| formula | symmetry | system | method | remark | result |
|---|---|---|---|---|---|
| ScNb2B6 | P6/mmm | - | DFT (PBEsol) | - | elastic constant C33 449.7 GPa; elastic constant C44 260.0 GPa; ν_H 0.160; polycrystalline longitudinal sound velocity 9.960 km/s; S-wave velocity of the polycrystalline material 6.334 km/s; θ_D from elastic constants 989.8 K |
| Ca3Cu2Mn2Sb4 | P-3m1 | neutral vacant antimony site (3-fold site), supercell size: 33 atoms, reference: pure elements | HSE06 hybrid DFT | doubtful: it includes the strain energy of another functional's geometry | formation energy 3.7 eV |